Formula & Case & Theory & Remark & m$_{spin}$(coated FM slab) − m$_{spin}$(uncoated FM slab) [μB per molecule] \\
\hline
bare Ni(111) & ordered monolayer of the carboxylic acid C7H5F9O2 (R-COOH → RCOO* + ½ H2, R = 1H,1H,2H,2H-perfluorohexyl), 2.4 molecules per nm², 1 per cell & BEEF-vdW on rev-vdW-DF2 geometries & not checked against measurements; uncertain by about 0.2 μB & 0.1 \\